First-principles data

According to ωB97X-D3(BJ), gaseous Ni(CO)2(NCMe) (name: (acetonitrile)dicarbonylnickel) has a Hirshfeld charge q(Ni) of 0.03 e, a lowest net charge of one carbonyl ligand from Hirshfeld population analysis of -0.02 e, a max. signed Hirshfeld charge on one CO ligand of 0.04 e and a Hirshfeld partial charge on the CH₃CN ligand of -0.06 e.
According to ωB97X-D3(BJ), gaseous Ni(OH)(dmap) (name: (1-dimethylamino-2-propoxo)(hydroxo)nickel) has a Hirshfeld charge q(Ni) of 0.36 e, an OH group charge (Hirshfeld) of -0.30 e, a Hirshfeld charge on the 1-dimethylamino-2-propoxo ligand of -0.05 e, a Hirshfeld atomic spin population of nickel of 1.64, a Hirshfeld spin on the coordinated OH group of 0.12 and a Hirshfeld spin population on the 1-dimethylamino-2-propoxo ligand of 0.25.